Simulation summary

## Al2H3F3 (No. 1)
DFT (r2SCAN) results
net magnetic moment: 0.00 μB/atom

## Mg6Ti2TaO5N4 (No. 164)
DFT (r2SCAN) results
density: 5.36 g/cm³
energy above competing phases: 56 meV/atom
cohesive energy: 5.72 eV/atom
states at Fermi level: 0.14 per eV per atom

## Cu4Be10AuGa5S20 (No. 82), temperature: 300
hybrid DFT (HSE06) results
share of the heat-carrying phonons' scattering that is by four-phonon collisions at 300 K by the Boltzmann equation in HSE06: 11.9 %
free path beyond which half of the heat is carried at 300 K by the Boltzmann equation in HSE06: 38.7 nm

## Mg2SnS2Cl4 (No. 164)
r2SCAN+rVV10 with independent particles and HSE06's gap results
spread of the onset of absorption between polarisations: 0.94 eV
electronic permittivity by independent particles: 4.17
limiting solar efficiency of a film 500 nm thick: 3.3 %
absorption coefficient at 589 nm: 0.00 per μm

## CoB (F-43m)
r2SCAN+rVV10 results
formation energy: 0.65 eV/atom

## C49 TiSi2 (No. 63), (021) surface
r2SCAN+rVV10 results
surface energy: 1.86 J/m2

## MgHgCd2S4 (No. 121)
r2SCAN+rVV10 results
lattice thermal conductivity along a at 300 K by the Boltzmann equation in r2SCAN: 2.10 W/(m K)
lattice thermal conductivity along b at 300 K by the Boltzmann equation in r2SCAN: 2.10 W/(m K)
lattice thermal conductivity along c at 300 K by the Boltzmann equation in r2SCAN: 1.64 W/(m K)
free path beyond which half of the heat is carried at 300 K by the Boltzmann equation in r2SCAN: 28.5 nm
mean lattice thermal conductivity with one isotope of each element at 300 K by the Boltzmann equation in r2SCAN: 1.98 W/(m K)
share of the heat-carrying phonons' scattering that is by four-phonon collisions at 300 K by the Boltzmann equation in r2SCAN: 34.7 %

## V4S7 (No. 11)
DFT (r2SCAN) results
formation energy: -1.10 eV/atom